r²SCAN gives LiCd₂InSe₄ in Pmn2₁, no. 31 a magnetization M of 0.00 μB/atom. r²SCAN gives the (011) surface of Li4Ho3Sn4 in Immm an adsorption energy of the undissociated CH₄ molecule with the r²SCAN meta-GGA of -0.27 eV.